DFT results

r²SCAN+rVV10 with HSE06 band edges predicts that the point defect V_Te in rhombohedral SbAsTeSe₂ (R3m) (remark: further charges may be stable) has an E(2+/0) - E_VBM of 0.40 eV and an E_CBM - E(2+/0) of 0.08 eV.

r²SCAN+rVV10 predicts that the (101̄2) facet of trigonal strontium magnesium antimonide (SrMg₂Sb₂) (P3̄m1) (terminated by half a layer of Sr over Mg, from the bulk band edges) has an EA of 2.25 eV.

r²SCAN+rVV10 predicts that the (001) facet of tetragonal silver cadmium gallium selenide (AgCd₂GaSe₄) (I4̄2m) (terminated by half a layer of Cd over 2 Se) has a mean in-plane tensile surface stress of 0.3 N/m.

HSE06 gives As on Te's site in GaGeTe (R-3m) an E(0/1−) - E_VBM of 0.03 eV and an E_CBM - E(0/1−) of 0.87 eV.